Crystal; System; Theory; Remark; Change in net magnetic moment [Bohr magnetons]
AuBe5-type HfNi5; Va_{Hf}[0], Hf-rich growth conditions; r2SCAN; ends as Ni on Hf's site beside a vacancy of Ni; 3.5